At the r2SCAN+U level, orthorhombic MnMgCl4 (space group Fdd2) shows a largest altermagnetic splitting between spin-up and spin-down bands of 0.40 eV, a mean altermagnetic band splitting of 0.061 eV and a stabilization energy of the best altermagnetic state over the best non-altermagnetic state of 2.8 meV per magnetic atom.